Simulation summary

Crystal	Symmetry	Theory	Result
RbTl3Pu2Se6	C2/m	r²SCAN+rVV10	minimum Pu–Se interatomic distance 2.80 Å; minimum Tl–Se interatomic distance 2.93 Å; minimum Rb–Se interatomic distance 3.38 Å
LiCoP3O9	P212121	r²SCAN+U	minimum P–O interatomic distance 1.48 Å; minimum Li–O interatomic distance 2.02 Å; minimum Co–O interatomic distance 2.07 Å
BiAuS2	P1	r²SCAN+rVV10	minimum Au–S interatomic distance 2.30 Å; minimum Bi–S interatomic distance 2.58 Å
Ni3CrS4	P-43m	r2SCAN meta-GGA	minimum Cr–S interatomic distance 2.15 Å; minimum Ni–S interatomic distance 2.21 Å
La3Co2	R-3c	r2SCAN meta-GGA	minimum La–Co interatomic distance 2.70 Å
MgAu6Zn12	R-3	r2SCAN meta-GGA	minimum Au–Zn interatomic distance 2.61 Å; nearest-neighbour Zn–Zn distance 2.61 Å; minimum Mg–Au interatomic distance 2.75 Å
YRhGe	P-62m	r2SCAN meta-GGA	minimum Rh–Ge interatomic distance 2.58 Å; minimum Y–Ge interatomic distance 2.89 Å
HfFe3Zn9	C2/m	r2SCAN meta-GGA	minimum Fe–Zn interatomic distance 2.47 Å; nearest-neighbour Zn–Zn distance 2.49 Å; minimum Hf–Zn interatomic distance 2.91 Å